Calculated properties

| Compound | Case | Method | Remark | Result |
|---|---|---|---|---|
| Si–O bond cleavage in SiH2(OH)–OSiH3 (HSQ cluster model) by OH⁻ in aqueous solution | with 3 extra explicit water molecules and 1 M etchant, via an associative route | DLPNO-CCSD(T)/CBS//B3LYP-D4 plus ωB97M-V/SMD solvation | this method missed its lab check | reactant-complex free energy at 25 °C, referenced to the free reactants -15.6 kJ mol⁻¹; Gibbs activation energy ΔG‡ of TS1 measured from the separate reactants (2 H transfers with formation of the Si-O bond, 25 °C) 39.7 kJ mol⁻¹; Gibbs free energy of the intermediate (adduct) relative to the separated reactants at 25 °C 7.3 kJ mol⁻¹; Gibbs free energy change ΔG on going from the separated reactants to the second TS (Si–O scission) at 25 °C 21.9 kJ mol⁻¹; product-complex free energy at 25 °C, referenced to the free reactants -10.3 kJ mol⁻¹ |
| aqueous-phase Si-N cleavage by HF + H3PO4 in Si(NH2)3-N(SiH3)2 (SiN cluster model) | associative route in 1 M pre-associated etchant with 3 extra explicit solvent waters | LC-ωPBE-D3(BJ)/SMD//B3LYP-D4 | this method missed its lab check | reactant-complex free energy at 25 °C, referenced to the free reactants -9.6 kJ mol⁻¹; activation free energy from the separated reactants to the first transition state (Si–F bond formation) at 25 °C 1.1 kJ mol⁻¹; free-energy difference at 25 °C (first intermediate, an adduct, minus separated reactants) -56.1 kJ mol⁻¹; Gibbs free energy change from the separated reactants to the second intermediate, an adduct, at 25 °C -76.9 kJ mol⁻¹; G_rel of TS3 (forming Si···O bond, 2 H transfers, zero at separated reactants, 25 °C) -34.2 kJ mol⁻¹; ΔG(separated reactants → adduct IM3) at 25 °C -142.0 kJ mol⁻¹ |